First-principles data

(Al, Nb) co-doped SrTiO3 perovskite (1 Al and 1 Nb on Ti sites per 4 f.u.), lowest-energy configuration found, zero stress, space group P4/m, pseudocubic axes with a ≤ b ≤ c; LDA (remark: the same calculation in r2SCAN+rVV10 missed its lab check; omits the quantum motion that keeps real SrTiO3 non-polar); soft-mode frequency ω_s in the a direction: 103 cm^-1; soft TO mode frequency for E ∥ b: 103 cm^-1; soft-mode frequency ω_s in the c direction: 117 cm^-1; proportion of the ionic dielectric response along a arising from the soft phonon: 0.25; Δε_soft/ε_ion along b: 0.25; fractional soft-mode contribution to ε_ion along c: 0.80
superlattice of alternating rutile TiO2 and SiO2 layers in the (110) orientation, 2 and 1 cation planes in turn, stress-free, space group Cmcm, the ideal rutile cell's axes a ≤ b; r2SCAN+rVV10 (remark: this method missed its lab check; functionals give different space groups; one mode may be slightly unstable; undoped rutile TiO2 comes out much too soft); soft-mode frequency ω_s in the a direction: 216 cm^-1; soft TO mode frequency for E ∥ b: 216 cm^-1; soft-mode frequency ω_s in the c direction: 90 cm^-1; proportion of the ionic dielectric response along a arising from the soft phonon: 0.32; Δε_soft/ε_ion along b: 0.32; fractional soft-mode contribution to ε_ion along c: 0.65